| crystal | system | functional | remark | ionisation potential shift relative to the clean slab (measured from the bulk valence band maximum, averaged over the two faces) [eV] |
|---|---|---|---|---|
| vacuum-separated HfO2 (011) slab containing 8 cation layers and constructed from the monoclinic structure (space group P21/c) | with 1 × (3 O replaced by 2 N) on each face per 37 Å² cell | r²SCAN+rVV10 | not checked against measurements | -1.01 |
| a free-standing (001) film of 3 cation layers cut from polar orthorhombic (Pca21) ZrO2 | polar axis c, with 1 × (OH⁻ added on the positive face and H⁺ added on the negative face) per 27 Å² cell | one-shot HSE06 on r²SCAN+rVV10 orbitals and geometries | not checked against measurements; the bare film is only metastable; sensitive to the arrangement of H | -0.40 |